Calculated properties

compound  symmetry  theory  calculated band gap [eV]  observed
15R-ZnS  R3m, No. 160  HSE06+D3  3.5  ZnS (sphalerite, F-43m): band gap = 3.8 eV (p-type)
MgZr3Fe8  R3m  r2SCAN  0.0  -